Calculations on the (100) surface of Cs2SnCl4Br2 in I4/mmm (11.3 Å film) with PBEsol yield an electron affinity χ of 4.7 eV.
Calculations on the (11-20) surface of NiF3 in R-3 (9.6 Å film) with HISS yield an electron affinity χ of 8.7 eV.